C₂₄H₂₄N₂O₂ [P1̄, No. 2] / r²SCAN+rVV10 / quadrupole coupling size (N) 4.04 MHz / highest NQR line (N) 3.06 MHz
C₆H₂Cl₄InN₂S₄ [Cmcm, No. 63] / HSE / calculated band gap 0.86 eV
ScNi₂In [Pmma, No. 51] / r²SCAN / resistivity times mean free path along worst axis 16.6 ×10⁻¹⁶ Ω m²
YbBiCl₆ [C2, No. 5] / HSE / calculated least direct gap 2.87 eV